Calculated properties

When an isolated HfO₂(101) slab of 2 cation layers cleaved from the bulk polar orthorhombic Pmn21 phase (indexed on a 3.4 × 5.1 × 3.8 Å cell, bare, faces named by its polarization as cut) is calculated with r2SCAN+rVV10 (remark: not checked against measurements), the energy of the parent bulk crystal relative to the bulk monoclinic (P21/c) phase is 109.9 meV per cation.

We ran r2SCAN+rVV10 on the WSi₂N₄/WSi₂N₄ bilayer at 0° twist in AbBcBbA BcCaCcB registry (sites lettered from the bottom, anions in capitals, doped by two symmetric gates, carriers at 300 K, atoms held fixed) (remark: not checked against measurements) and found that its fraction of free carriers localised on layer 1 from the bottom at an electron concentration of 0.3×10¹³ cm⁻² is 0.06, its fraction of free carriers localised on layer 2 from the bottom at an electron concentration of 0.3×10¹³ cm⁻² is 0.94, its fraction of free carriers localised on layer 1 from the bottom at an electron concentration of 1×10¹³ cm⁻² is 0.27, its fraction of free carriers localised on layer 2 from the bottom at an electron concentration of 1×10¹³ cm⁻² is 0.73, its fraction of free carriers localised on layer 1 from the bottom at an electron concentration of 3×10¹³ cm⁻² is 0.41 and its fraction of free carriers localised on layer 2 from the bottom at an electron concentration of 3×10¹³ cm⁻² is 0.59.

We ran rev-vdW-DF2 on SiFCH3 adsorbed on Ir(111) and found that its shortest Si–Ir bond length between adsorbate and surface is 2.37 Å, its C–H bond distance in the adsorbate is 1.10 Å, its C–Si bond distance in the adsorbate is 1.87 Å and its Si–F bond distance in the adsorbate is 1.63 Å.

When Cu substituting for Ti in anatase titanium dioxide (charge +2, spin 5/2, about Cs symmetry, nucleus: O with 3 Ti at 1.91 to 2.01 Å, 3.78 Å from the atom with the most spin, mean of 2 alike) is calculated with HSE (remark: a lower, rearranged state exists), the ¹⁷O isotropic hyperfine coupling constant is -1.85 MHz, the ¹⁷O dipolar hyperfine coupling T (A∥ = a_iso + 2T) is -1.46 MHz, the ¹⁷O quadrupole coupling constant is -1.23 MHz, the asymmetry parameter η is 0.88, the atomic spin population (Voronoi partitioning) is 0.040 electrons and the l = 0 projected spin population in the atom's PAW sphere is 0.001 electrons.